## NpGe$_2$ (C2/c)
DFT (r2SCAN) results
highest magnetic moment on any atom: 3.76 Bohr magnetons
volume magnetization μ$_{0M}$: 0.00 T
absolute value of the spin polarization at E$_F$: 0.0 %
lowest energy among non-FM spin configurations, referenced to FM: -18 meV per magnetic atom

## RbMn$_2$ScTe$_4$ (Cmme)
r2SCAN+rVV10 results
net magnetization: 0.00 μ_B/atom

## GdPdAgIn (F$\bar{4}$3m)
DFT (r2SCAN) results
shear modulus G: 19 GPa
modulus of elasticity in tension: 54 GPa

## CALGO (CaGdAlO$_4$) (I4mm)
DFT (r2SCAN) results
average volume per atom: 11.4 Å³ per atom

## Na$_2$Li$_3$B$_5$O$_{10}$ (I$\bar{4}$)
DFT (r2SCAN) results
average volume per atom: 7.7 Å³ per atom

## LaTaSiO$_6$ (C2/c)
DFT (PBE) results
computed energy band gap: 2.85 eV

## NaNdS2 (R-3m)
DFT (r2SCAN) results
K$_0$: 45 GPa

## Zr$_2$AlSi (Amm2)
DFT (PBE) results
theoretical density: 5.23 g/cm³
E$_{compound}$ − E$_{competing}$ phases: 27 meV per atom
cohesive energy per atom: 5.83 eV atom⁻¹
total DOS at the Fermi energy: 0.52 per eV per atom

## BaGdCuTe$_3$ (Cmcm)
DFT (PBE) results
net magnetization: 0.00 μ_B/atom

## Sc$_2$CF$_2$ (Pmmn)
hybrid DFT (HSE06) results
computed lowest direct bandgap: 1.67 eV

## CsLuHf$_2$O$_6$ (P$\bar{1}$)
hybrid DFT (HSE06) results
computed lowest direct bandgap: 6.38 eV

## FrFeF$_3$ (C2/c)
r2SCAN+U results
remark: the magnetic order is undecided
net magnetization: 0.80 μ_B/atom

## Sb (P-3m1)
r2SCAN+rVV10 results
formation energy per atom: 0.06 eV atom⁻¹
expt.: Sb (amorphous, IV, explosive): formation enthalpy = 2.54 kcal/mol (298 K, relative to crystalline Sb III)

## CrVO4-type vanadium(III) phosphate (Cmcm)
DFT (r2SCAN) results
theoretical density: 3.77 g/cm³
E$_{compound}$ − E$_{competing}$ phases: -54 meV per atom
cohesive energy per atom: 5.79 eV atom⁻¹

## AgCo2SeCl3 (P-4m2)
DFT (r2SCAN) results
computed energy band gap: 0.00 eV

## Tl$_2$PdSnS$_4$ (I4/mcm)
r2SCAN+rVV10 results
net magnetization: 0.00 μ_B/atom